DFT results

## SiC (carborundum) in P6_3mc, substitutional Nb on the Si site at a pure-edge threading dislocation (b = a), 4H, Burgers vector b = 1/3⟨11-20⟩, dislocation line ∥ [0001], (1-100) glide plane, most stable core found, one defect every 10.1 Å along the dislocation
r2SCAN results
distance between niobium and its closest atom in the bulk, charge +1: 2.02 angstrom
q_Löwdin(Nb), bulk, defect charge +1: 1.23 e

## amorphous Si3N4 with one added Nb atom, in the +4 charge state, mean over the most stable site of each cell
r2SCAN results
remark: this method missed its lab check; a learned potential made the glass; the guest binds to a flaw of the glass in some cells
d_min(Nb–X), X = any neighbouring atom: 1.98 angstrom

## Al (aluminium) in Fm-3m, Nb_Al at the 1/2⟨110⟩ edge dislocation, Burgers vector b = 1/2⟨110⟩, ξ = ⟨112⟩, glide on (111), linear defect density of 1 per 9.8 Å
PBEsol results
Nb nearest-neighbour distance in bulk: 2.81 angstrom
Lowdin charge of Nb, bulk: 0.12 e